{"formula": "MnHfSe4", "sg": "P2/m", "xc": "r2SCAN+rVV10", "vibrational free energy (50 K) [meV/atom]": 27, "vibrational free energy (100 K) [meV/atom]": 22, "vibrational free energy (200 K) [meV/atom]": 0.0, "vibrational free energy (298 K) [meV/atom]": -33, "vibrational free energy (600 K) [meV/atom]": -178, "vibrational free energy (1000 K) [meV/atom]": -429}
{"formula": "lanthanum osmium oxide (La3OsO7)", "sg": "Cmcm, No. 63", "xc": "DFT (r2SCAN)", "vibrational free energy (50 K) [meV/atom]": 55, "vibrational free energy (100 K) [meV/atom]": 52, "vibrational free energy (200 K) [meV/atom]": 40, "vibrational free energy (298 K) [meV/atom]": 20, "vibrational free energy (600 K) [meV/atom]": -82, "vibrational free energy (1000 K) [meV/atom]": -273}
{"formula": "juangodoyite Na2Cu(CO3)2", "xc": "DFT (r2SCAN)", "vibrational free energy (50 K) [meV/atom]": 95, "vibrational free energy (100 K) [meV/atom]": 93, "vibrational free energy (200 K) [meV/atom]": 84, "vibrational free energy (298 K) [meV/atom]": 67, "vibrational free energy (600 K) [meV/atom]": -15, "vibrational free energy (1000 K) [meV/atom]": -173}
{"formula": "barium lutetium bismuth oxide (Ba2LuBiO6)", "sg": "R-3, No. 148", "xc": "DFT (r2SCAN)", "vibrational free energy (50 K) [meV/atom]": 48, "vibrational free energy (100 K) [meV/atom]": 45, "vibrational free energy (200 K) [meV/atom]": 30, "vibrational free energy (298 K) [meV/atom]": 6, "vibrational free energy (600 K) [meV/atom]": -108, "vibrational free energy (1000 K) [meV/atom]": -316}
{"formula": "MgNb2O6 (magnesium metaniobate)", "sg": "Pbcn, No. 60", "xc": "DFT (r2SCAN)", "vibrational free energy (50 K) [meV/atom]": 73, "vibrational free energy (100 K) [meV/atom]": 72, "vibrational free energy (200 K) [meV/atom]": 65, "vibrational free energy (298 K) [meV/atom]": 51, "vibrational free energy (600 K) [meV/atom]": -26, "vibrational free energy (1000 K) [meV/atom]": -183}
{"formula": "lanthanum copper telluride (LaCuTe2)", "sg": "P2_1/c, No. 14", "xc": "r2SCAN+rVV10", "vibrational free energy (50 K) [meV/atom]": 18, "vibrational free energy (100 K) [meV/atom]": 11, "vibrational free energy (200 K) [meV/atom]": -18, "vibrational free energy (298 K) [meV/atom]": -58, "vibrational free energy (600 K) [meV/atom]": -227, "vibrational free energy (1000 K) [meV/atom]": -510}
{"formula": "YNiIn2 intermetallic", "sg": "Cmcm, No. 63", "xc": "DFT (r2SCAN)", "vibrational free energy (50 K) [meV/atom]": 24, "vibrational free energy (100 K) [meV/atom]": 19, "vibrational free energy (200 K) [meV/atom]": -5, "vibrational free energy (298 K) [meV/atom]": -39, "vibrational free energy (600 K) [meV/atom]": -190, "vibrational free energy (1000 K) [meV/atom]": -449}
{"formula": "strontium scandium molybdenum oxide (Sr2ScMoO6)", "sg": "P2_1/c, No. 14", "xc": "r2SCAN+U", "vibrational free energy (50 K) [meV/atom]": 58, "vibrational free energy (100 K) [meV/atom]": 57, "vibrational free energy (200 K) [meV/atom]": 46, "vibrational free energy (298 K) [meV/atom]": 27, "vibrational free energy (600 K) [meV/atom]": -69, "vibrational free energy (1000 K) [meV/atom]": -252}
{"formula": "ordered Mg0.25Cd0.25Zn0.5Te", "sg": "I-42m, No. 121", "xc": "r2SCAN+rVV10", "vibrational free energy (50 K) [meV/atom]": 23, "vibrational free energy (100 K) [meV/atom]": 16, "vibrational free energy (200 K) [meV/atom]": -11, "vibrational free energy (298 K) [meV/atom]": -49, "vibrational free energy (600 K) [meV/atom]": -209, "vibrational free energy (1000 K) [meV/atom]": -481}
{"formula": "samarium iron aluminum sulfide (Sm3FeAlS7)", "sg": "P6_3, No. 173", "xc": "DFT (r2SCAN)", "vibrational free energy (50 K) [meV/atom]": 38, "vibrational free energy (100 K) [meV/atom]": 34, "vibrational free energy (200 K) [meV/atom]": 17, "vibrational free energy (298 K) [meV/atom]": -10, "vibrational free energy (600 K) [meV/atom]": -134, "vibrational free energy (1000 K) [meV/atom]": -357}
{"formula": "strontium calcium oxide (Sr2CaO3)", "sg": "Fddd, No. 70", "xc": "DFT (r2SCAN)", "vibrational free energy (50 K) [meV/atom]": 45, "vibrational free energy (100 K) [meV/atom]": 43, "vibrational free energy (200 K) [meV/atom]": 31, "vibrational free energy (298 K) [meV/atom]": 10, "vibrational free energy (600 K) [meV/atom]": -97, "vibrational free energy (1000 K) [meV/atom]": -296}
{"formula": "Ca2YMoO6", "sg": "P21/c", "xc": "r2SCAN+U", "vibrational free energy (50 K) [meV/atom]": 60, "vibrational free energy (100 K) [meV/atom]": 58, "vibrational free energy (200 K) [meV/atom]": 48, "vibrational free energy (298 K) [meV/atom]": 31, "vibrational free energy (600 K) [meV/atom]": -61, "vibrational free energy (1000 K) [meV/atom]": -239}